Simulation summary

## Ca1 Ga3 Zn1 in I-4m2, No. 119
r2SCAN results
electronic density of states near the Fermi level (within about 0.2 eV): 0.193 states/eV per atom

## MgZrZn in P4/nmm
PBEsol results
lowest zone-centre optic mode frequency (negative when imaginary): 70.47 cm-1

## PdTeSe in P21/c, +1.6% uniaxial strain along [010]
LDA results
remark: doubtful: this method may have relaxed the cell to another structure than the given one
volume: 21.1 Å3/atom

## Ga4AlPAs4 in R3m, -1.5% biaxial strain in the (0001) plane
HSEsol results
computed Eg (direct): 1.626 eV

## Al1 B1 Ga1 In1 P4 in Pm, No. 6, ε_[001] = -3.6%, uniaxial
PBEsol results
lowest zone-centre optic mode frequency (negative when imaginary): 58.36 cm-1

## F1 Te1 Y1 in P-6m2, No. 187
DD-RSH-CAM results
computed Eg (direct): 1.507 eV

## Ti2MoRu in Fm-3m
PBEsol results
remark: without LO-TO splitting
top zone-centre optical mode: 275 cm-1

## Y2PdAg in Fm-3m
HSE06 results
remark: without LO-TO splitting
top zone-centre optical mode: 165 cm-1

## CdHg3Te4 in R3m
Stillinger-Weber (force field) results
remark: without LO-TO splitting
top zone-centre optical mode: 198 cm-1

## Hf3 Sn2 Ta3 in R32, No. 155
r2SCAN results
volume: 20.1 Å3/atom

## Sn1 Ta1 Te6 Zr1 in P3m1, No. 156
HSE06+D3(BJ) results
volume: 27.3 Å3/atom

## Cu2 Ir1 in P-3m1, No. 164
BEEF-vdW results
in-plane ρλ product: 7.445 10⁻¹⁶ Ω m²
bulk resistivity × MFP, c direction: 9.464 10⁻¹⁶ Ω m²